According to Pollmann-Büttner model on r²SCAN+rVV10, with the ions' screening, cubic Na3SbSe4 has a binding energy of the direct exciton including lattice screening of 0.0747 eV and a radius of the direct exciton with lattice screening of 10.0 Å. At the DFT-r2SCAN level, ScTaS4 (I-4) shows a D_calc of 3.36 g/cm^3.